First-principles data

r2SCAN run on KY2CuTe4 in #63 finished: enthalpy of formation = -1.37 eV/atom
r2SCAN run on LiSn2P2 in #164 finished: enthalpy of formation = -0.20 eV/atom
r2SCAN run on Bi2SeS2 in #164 finished: density = 6.52 g/cm^3, E_compound − E_competing phases = 38 meV per atom, atomization energy per atom = 2.99 eV/atom
HSE06 run on BiScV2O8 in I-4m2 finished: computed band gap E_g = 3.40 eV
r2SCAN run on YIr2Si2 in P4/nmm finished: modulus of rigidity = 71 GPa, Young's modulus = 190 GPa
r2SCAN run on Be2B2O5 in #33 finished: enthalpy of formation = -2.75 eV/atom
PBE run on Lu2O2Se in #164 finished: magnetic moment per atom = 0.00 μB per atom
r2SCAN run on Ba2Mn2As2O in #115 finished: enthalpy of formation = -1.47 eV/atom
PBE run on BaLaSc2O5 in #123 finished: magnetic moment per atom = 0.00 μB per atom
r2SCAN run on TiNi8 in #139 finished: cell volume per atom = 10.9 A^3/atom
r²SCAN+U+rVV10 run on LiMnTiCl6 in P312 finished: maximum local magnetic moment = 4.47 μ_B, μ_0M = 0.00 T, energy of the lowest non-ferromagnetic order relative to the ferromagnetic state = -0.7 meV per magnetic atom
r²SCAN+rVV10 run on LiMgC2N in P63mc finished: cell volume per atom = 10.3 A^3/atom